Compound & Space group & System & Method & Result \\
\hline
PbBrI & R-3m & - & r2SCAN+D3(BJ) & calculated band gap E_g 2.43 eV \\
tetragonal CdAg2I4 & I-42m & - & DD-r2SCANH & calculated direct band gap 3.640 eV \\
ordered MgTe0.25Se0.75 & Pm-3m & biaxial ε_∥ = +1%, (111) plane & hybrid DFT (HSE06) & lowest optical-branch frequency at the BZ center (negative for an imaginary mode) 56.10 cm-1 \\
KTlSe3 & Cmc21 & - & hybrid DFT (HSE06) & volume per atom 31.2 A^3/atom \\